Calculated properties

With r2SCAN+rVV10, we obtain for one Ta atom on free-standing pristine monolayer 1T-PtS2 (remark: this method missed its lab check; may not be converged; at its deepest site the atom has taken the place of one Pt, which it pushed off) a binding energy (at its deepest site, against the free atom, positive if bound) of 7.93 eV and an energy relative to bulk Ta (at its deepest site) of 0.37 eV.

With DD-PBE0 on HSE06 geometries, we obtain for vanadium replacing Si complexed with Be replacing Si in 4H-CSi (P6_3mc) (4H polytype, charge -2, spin 1/2, on the hexagonal site of Si and the quasi-cubic site of Si, about Cs symmetry, nucleus: Si with 4 C at 1.87 to 1.91 Å, 3.21 Å from the atom with the most spin, mean of 2 alike) a net spin on the atom (in its Voronoi cell) of 0.009 electrons.

Calculations on Mo(CO)6 on fluorinated cubic bixbyite In2O3(111) with F_br at 3.4 nm⁻² (coverage 0.56 per nm², intact) with HSE06-D3//r2SCAN+rVV10 (remark: not checked against measurements) yield an adsorption energy (negative if bound) of -0.79 eV.

Calculations on the (Y_Hf + Al_Zr) complex in ordered Hf0.5Zr0.5O2 (Pc) (polar orthorhombic phase, Hf and Zr in alternate (001) planes, charge -1, spin 1/2, about C1 symmetry, nucleus: Y with 7 O at 2.14 to 2.43 Å, part of the defect, 2.43 Å from the atom with the most spin) with r2SCAN on HSE06 geometries (remark: this charge is never the stable one) yield a net spin on the atom (in its Voronoi cell) of -0.003 electrons.

With RPBE//rev-vdW-DF2, we obtain for CHCHCCHO* on Rh(100) (remark: the same calculation in rev-vdW-DF2 missed its lab check) a formation energy (against CH4(g), H2O(g) and H2(g)) of 5.37 eV.

With HSE06, we obtain for the Sb_P defect in ordered Ga0.25Al0.75P (P-43m) (an ordered alloy) an only stable charge of 0.00 e.

Calculations on Pt(CH2CHCH2)2* + O* → Pt(CH2CHCH2)* + CH2CH(CH2)O* on Pt(111) with RPBE//rev-vdW-DF2 (remark: this method puts whole depositions too far uphill) yield a reaction energy (each species adsorbed separately) of -0.14 eV.

With HSE06, we obtain for the P21/c polymorph of ZrO2 with an overall cation-site Al occupancy of 6.25%, a compensating O-site vacancy fraction of 1.56% and the dopants ordered to fill contiguous cation planes one at a time, perpendicular to the polar polymorph's c axis (stress-free, Zr30Al2O63 cell) (remark: not checked against measurements) a mean optical permittivity of 4.40.

With PW6B95-D3(BJ)//ωB97X-D3(BJ), we obtain for the gas-phase protolysis SiCl(CH3)3 + CH3C(O)OH → Si(CH3)3(OC(CH3)(O)) + HCl a reaction enthalpy at 298 K of 7.7 kJ/mol.

Calculations on the oxidation of a model Si(100) site by ClO⁻ in water (Si-Si bond of SiH(OH)-Si, edge of a Si10 cage with H caps) (3 further explicit waters, etchant at 1 mol/L, multistep oxidation) with PBE0-D3(BJ)/SMD//B3LYP-D4 (remark: this method missed its lab check; the change with temperature is unreliable; only the oxidant's O transfer was searched, and its Cl transfer may be much faster) yield a log10 of the Eyring rate per bond in s⁻¹ (80 °C, 1 mol/L of etchant) of 4.9.

With RPBE//rev-vdW-DF2, we obtain for CH3CH(CH3)OH* dissociation to CH3CH(CH3)O* + H* on C6H6/Mo(110) with 1.7 C6H6 species/nm² (1.75 nm² cell) (remark: the reactant is unbound in this method, so this means little) an activation barrier from the adsorbed reactant of 0.32 eV.

Calculations on the W/o-Hf0.5Zr0.5O2/W stack in short circuit ((001)-oriented Pca2_1 film, (110)-oriented metal) (8 cation planes thick, ordered alloy, bcc W strained to fit the film, single domain, polarization counted from cubic fluorite, with Ge in place of all the outermost cations at its top interface) with r2SCAN+rVV10 (remark: not checked against measurements; an interface reacted) yield a difference between the polarities in the two interfaces' mean electron barrier (polarized up minus down) of -0.98 eV, an energy difference between the polarities (polarized up minus down) of -0.10 J/m² and a voltage on the top electrode that makes both polarities equally stable (to first order) of 0.10 V.

With ωB97M-V/C-PCM//B3LYP-D4, we obtain for cleavage of the Si(OH)F-Si back bond (the Si-Si bond) by water with H3PO4 as helper on an edge of a ten-atom Si cluster capped with H, representing a Si(100) face, in aqueous solution (3 further explicit waters, etchant at 1 mol/L, associative path) (remark: this method missed its lab check; the change with temperature is unreliable) a log10 of the Eyring rate per bond in s⁻¹ (80 °C, 1 mol/L of etchant) of -4.1 and a log10 of the Eyring rate per bond in s⁻¹ (160 °C, 1 mol/L of etchant) of -3.2.

With r2SCAN on HSE06 geometries, we obtain for the (Zn_Al + Li_Al) complex in wurtzite AlN (charge 0, spin 3/2, about Cs symmetry, nucleus: N with 2 Al at 1.86 Å, 1 Li at 1.96 Å and 1 Zn at 2.04 Å, 3.46 Å from the atom with the most spin) a quadrupole coupling eQVzz/h of ¹⁴N of 4.97 MHz and a net spin on the atom (in its Voronoi cell) of 0.655 electrons.

Calculations on an isolated Ni adatom on Nb(110) with RPBE (remark: the same calculation in r2SCAN+rVV10 missed its lab check on barriers) yield a hopping diffusion barrier in the easiest direction of 0.380 eV.

Calculations on B on N's site next to Mg on B's site in h-BN (P63/mmc) (at the measured lattice, charge -1, atom: B with 3 B at 1.62 to 1.87 Å, part of the defect) with r2SCAN ΔSCF (remark: such values missed their lab check, which had only other elements) yield a core-level B 1s binding-energy shift (relative to the perfect crystal) of -3.69 eV, an initial-state part of the B 1s shift (relative to the perfect crystal) of -2.72 eV and a final-state (screening) part of the B 1s shift (relative to the perfect crystal) of -0.97 eV.